First-principles data

Zn₂VSe₂S₂ [#81], superlattice period 2 + 2; DFT-r2SCAN; net spin moment: 0.14 μB/atom
NbTaAl [P63/mmc]; PBEsol+DMFT; largest lasting magnetic moment of any d shell in the paramagnetic regime: 0.109 Bohr magnetons; largest instantaneous d-shell magnetic moment: 1.749 Bohr magnetons; quasiparticle mass enhancement factor m*/m_b: 1.053